{"compound": "AsMg3N", "space_group": "P4/mbm", "method": "r2SCAN meta-GGA", "effective mass of holes in the a–b plane [m_e]": 0.46, "hole mass parallel to the c-axis [m_e]": 0.95}
{"compound": "Y6Zn5In", "space_group": "Immm", "method": "r2SCAN meta-GGA", "electric field gradient V_zz at In [×10²¹ V/m²]": -1.17, "η_Q(In)": 0.30, "absolute value of the nuclear quadrupole coupling constant of indium [MHz]": 21.9, "position of the highest-frequency peak in the indium NQR spectrum [MHz]": 3.63}
{"compound": "AsNiSe", "space_group": "Pca2_1", "method": "HSE06 hybrid DFT", "theoretical band gap [eV]": 0.0}
{"compound": "Ba2Se4Ti", "space_group": "P2_1/m", "method": "r²SCAN+rVV10 shifted to the HSE06 gap", "theoretical excess of the optical onset over the energy gap [eV]": 0.12, "direct absorption onset at α = 10 μm⁻¹ [eV]": 3.06, "589 nm absorption coefficient due to k-conserving transitions [per μm]": 0.00, "η_max of an ideal 0.5 μm thick solar cell (direct transitions only) [%]": 6.7}
{"compound": "CdK2O6Te2", "space_group": "R-3m", "method": "r2SCAN meta-GGA", "mean atoms-in-molecules (AIM) basin volume for K [Å^3]": 19.9, "mean atoms-in-molecules (AIM) basin volume for Cd [Å^3]": 14.4, "mean atoms-in-molecules (AIM) basin volume for Te [Å^3]": 19.8, "mean atoms-in-molecules (AIM) basin volume for O [Å^3]": 17.2}
{"compound": "Fe5MnO24P6", "space_group": "P1", "method": "r²SCAN+U", "net spin moment [Bohr magnetons per atom]": 0.0}
{"compound": "BiLa4Sb2", "space_group": "I-42d", "method": "r²SCAN+rVV10", "total DOS at the Fermi energy calculated with SOC [per eV per atom]": 1.08}
{"compound": "HgMo6S8", "space_group": "R-3", "method": "r2SCAN meta-GGA", "mean atoms-in-molecules (AIM) basin volume for Hg [Å^3]": 23.4, "mean atoms-in-molecules (AIM) basin volume for Mo [Å^3]": 13.2, "mean atoms-in-molecules (AIM) basin volume for S [Å^3]": 22.2}